First-principles data

V in contact with ZrO2 by r²SCAN (remark: a learned potential made the glass) -> vacuum work function of the separated metal slab 3.95 eV, unrelaxed work of separation 3.98 J/m^2
Y3Pt in contact with ZrO2 by r²SCAN (remark: a learned potential made the glass) -> vacuum work function of the separated metal slab 3.09 eV
CuTi on amorphous HfO2 by r²SCAN (remark: a learned potential made the glass) -> vacuum work function of the separated metal slab 3.56 eV, unrelaxed work of separation 3.40 J/m^2
AgIn in contact with Al2O3 by r²SCAN (remark: a learned potential made the glass) -> vacuum work function of the separated metal slab 4.01 eV, unrelaxed work of separation 0.450 J/m^2
Cd in contact with Al2O3 by r²SCAN (remark: a learned potential made the glass) -> vacuum work function of the separated metal slab 3.88 eV, unrelaxed work of separation 0.479 J/m^2
Ir3W in contact with ZrO2 by r²SCAN (remark: a learned potential made the glass) -> vacuum work function of the separated metal slab 4.88 eV, unrelaxed work of separation 2.24 J/m^2
IrW in contact with HfO2 by r²SCAN (remark: a learned potential made the glass) -> vacuum work function of the separated metal slab 4.55 eV, unrelaxed work of separation 3.05 J/m^2
PtW in contact with HfO2 by r²SCAN (remark: a learned potential made the glass) -> vacuum work function of the separated metal slab 4.69 eV, unrelaxed work of separation 2.37 J/m^2
Pt3Y in contact with HfSiO4 by r²SCAN (remark: a learned potential made the glass) -> vacuum work function of the separated metal slab 3.39 eV, unrelaxed work of separation 1.61 J/m^2
Au in contact with HfO2 by r²SCAN (remark: a learned potential made the glass) -> vacuum work function of the separated metal slab 5.12 eV, unrelaxed work of separation 0.464 J/m^2
Mg3Ir in contact with HfO2 by r²SCAN (remark: a learned potential made the glass) -> vacuum work function of the separated metal slab 3.34 eV
PtSi in contact with HfSiO4 by r²SCAN (remark: a learned potential made the glass) -> vacuum work function of the separated metal slab 4.90 eV, unrelaxed work of separation 0.955 J/m^2
IrLa in contact with HfSiO4 by r²SCAN (remark: a learned potential made the glass) -> vacuum work function of the separated metal slab 2.47 eV, unrelaxed work of separation 1.81 J/m^2
Ca3Be in contact with HfSiO4 by r²SCAN (remark: a learned potential made the glass) -> vacuum work function of the separated metal slab 2.76 eV
Ca3Pt on amorphous HfSiO4 by r²SCAN (remark: a learned potential made the glass) -> vacuum work function of the separated metal slab 2.73 eV
Ca3Au in contact with Al2O3 by r²SCAN (remark: a learned potential made the glass) -> vacuum work function of the separated metal slab 2.76 eV
Pt on amorphous Al2O3 by r²SCAN (remark: a learned potential made the glass) -> vacuum work function of the separated metal slab 5.42 eV, unrelaxed work of separation 1.11 J/m^2
Ru3Ti in contact with Al2O3 by r²SCAN (remark: a learned potential made the glass) -> vacuum work function of the separated metal slab 3.96 eV, unrelaxed work of separation 2.38 J/m^2
Sc3Au in contact with HfO2 by r²SCAN (remark: a learned potential made the glass) -> vacuum work function of the separated metal slab 3.11 eV, unrelaxed work of separation 4.03 J/m^2
PtSr in contact with ZrO2 by r²SCAN (remark: a learned potential made the glass) -> vacuum work function of the separated metal slab 2.60 eV, unrelaxed work of separation 2.28 J/m^2
IrPt in contact with Al2O3 by r²SCAN (remark: a learned potential made the glass) -> vacuum work function of the separated metal slab 5.32 eV, unrelaxed work of separation 1.28 J/m^2
LaRh in contact with HfO2 by r²SCAN (remark: a learned potential made the glass) -> vacuum work function of the separated metal slab 2.69 eV, unrelaxed work of separation 2.69 J/m^2
Pt3Mg on amorphous ZrO2 by r²SCAN (remark: a learned potential made the glass) -> vacuum work function of the separated metal slab 4.03 eV, unrelaxed work of separation 2.24 J/m^2
Pt3Ta on amorphous HfO2 by r²SCAN (remark: a learned potential made the glass) -> vacuum work function of the separated metal slab 4.73 eV, unrelaxed work of separation 2.14 J/m^2
Sr on amorphous HfSiO4 by r²SCAN (remark: a learned potential made the glass) -> vacuum work function of the separated metal slab 2.57 eV
PtTa on amorphous HfO2 by r²SCAN (remark: a learned potential made the glass) -> vacuum work function of the separated metal slab 4.26 eV, unrelaxed work of separation 3.06 J/m^2
Mg3Sr in contact with HfO2 by r²SCAN (remark: a learned potential made the glass) -> vacuum work function of the separated metal slab 2.81 eV
Pt3Cu in contact with HfSiO4 by r²SCAN (remark: a learned potential made the glass) -> vacuum work function of the separated metal slab 4.99 eV, unrelaxed work of separation 0.968 J/m^2
Pt3Ni in contact with HfSiO4 by r²SCAN (remark: a learned potential made the glass) -> vacuum work function of the separated metal slab 5.24 eV, unrelaxed work of separation 0.977 J/m^2
PtTl on amorphous HfO2 by r²SCAN (remark: a learned potential made the glass) -> vacuum work function of the separated metal slab 3.83 eV, unrelaxed work of separation 0.401 J/m^2
AuSr in contact with ZrO2 by r²SCAN (remark: a learned potential made the glass) -> vacuum work function of the separated metal slab 2.60 eV, unrelaxed work of separation 2.22 J/m^2